Computed values

[WC] Co6ZrSi6 (P6/mmm): heat of formation = -0.7 eV per atom
[DFT (PBEsol)] SnHfSi2O8 (Fmm2): heat of formation = -2.6 eV per atom
[DFT-LDA] zinc-blende SiC (remark: doubtful: it includes the strain energy of another functional's geometry): heat of formation = -0.2 eV per atom; vs experiment: formation enthalpy = -65.3 kJ/mol (β, cubic, 298 K)
[PET-OMat-S (machine-learned potential)] Pt3Ni2Y (Cmmm): heat of formation = -0.6 eV per atom
[rev-vdW-DF2] Mo5Se7Te3 (Cm), sheet, 1 layer (remark: doubtful: it includes the strain energy of another functional's geometry): heat of formation = -0.4 eV per atom
[DFT (PBEsol)] TaFeO4 (C2/m): heat of formation = -2.3 eV per atom
[DFT (PBE)] ordered AlTa0.5Nb0.5O4 (Cm): heat of formation = -2.7 eV per atom
[r2SCAN meta-GGA] Hf3W3Mo2N8 (Pm): heat of formation = -0.9 eV per atom
[SevenNet-0 (machine-learned potential)] Ag10SbPS8 (Cm): heat of formation = -0.1 eV per atom
[DFT (PBEsol)] ordered Cd0.25Hg0.75Se (P-43m) (remark: doubtful: it includes the strain energy of another functional's geometry): heat of formation = -0.3 eV per atom
[optB88-vdW] ordered W0.5Mo0.5S2 (Cm) (remark: doubtful: it includes the strain energy of another functional's geometry): heat of formation = -1.1 eV per atom
[DFT (PBE)] Na2CO3 (C2/m) (remark: doubtful: it includes the strain energy of another functional's geometry): heat of formation = -1.7 eV per atom; vs experiment: formation enthalpy = -1131 kJ/mol (298 K)